Task: estimate the transition-state theory on r2SCAN+rVV10 result for the reaction [C2H3O2]* + Ru(EtCp)(NC4H4) → EtCp* + [C2H3O2]Ru(NC4H4) (Ru(EtCp)(NC4H4) = (ethylcyclopentadienyl)(pyrrolyl)ruthenium) at a full inhibitor layer of acetic acid (bound by AcOH + NH2* → C2H3O2* + NH3; 4.3 per nm²) on amorphous Si3N4 with 4.3 NH2 and 4.3 NH per nm² (1.16 nm² cell, gas at 10 Pa) (remark: not checked against measurements; from a constrained structure, not a true saddle; its edge-sharing tetrahedra may be unusually reactive; one patch of a glass that a learned potential made; the final products' energy is unknown; the slab has a lower form; with estimated vibrations).
Answer: log10 of the net turnover frequency in s⁻¹ at 150 °C, neglecting competing reactions -58.4, log10 of the net turnover frequency in s⁻¹ at 250 °C, neglecting competing reactions -47.6 and log10 of the net turnover frequency in s⁻¹ at 350 °C, neglecting competing reactions -40.2

Q: What does B2GP-PLYP-D3(BJ)//ωB97X-D3(BJ) give for the gas-phase ion-pair formation e⁻ + InMe2(NC4H8) → InMe(NC4H8)⁺ + CH3⁻ + e⁻ (ligand: pyrrolidino) (remark: not checked against measurements)?
A: The thermodynamic threshold (T = 0 K) is 8.67 eV.

Q: What does r2SCAN+rVV10 give for a freestanding (011)-oriented ZrO2 thin film 8 cation layers thick, cut from the ferroelectric orthorhombic Pca2_1 phase (polar axis c, in-plane lattice relaxed, with areas as cut, with 1 × (OH⁻ added on the positive face and H⁺ added on the negative face) per 38 Å² cell) (remark: not checked against measurements)?
A: The polar displacement at the film centre normalised to bulk, projected on the bulk polarisation direction is 114 %, the abs. IP polar displacement, cations vs. anions, film center is 0.238 Å and the polar displacement of cations relative to anions at the film center, toward the positive surface is 0.229 Å.

Task: estimate the ωB97M-V//r2SCAN+rVV10 result for the reaction O-H* + HfCl4 → O-HfCl3* + HCl at a full inhibitor layer of 1,2,4-triazole (bound by triazole + OH* → C2H2N3* + H2O; 3.4 per nm²) on amorphous SiO2 surface bearing 4.1 OH groups per nm² (in-plane cell area 1.45 nm²) (remark: not checked against measurements; one patch of a glass that a learned potential made; the slab has a lower form).
Answer: ETS relative to the separated reactants 0.74 eV, activation energy from the adsorbed state 2.49 eV, ETS(inhibited) − ETS(uninhibited), each at its best site 1.46 eV, E(adsorbed products) − E(separated reactants) 0.21 eV and overall energy change of reaction from isolated reactants to isolated products 0.19 eV